DFT results

Crystal; Symmetry; Functional; Energy of formation [eV per atom]
Mn₃V₇O₁₀; #10; r2SCAN+rVV10; -2.16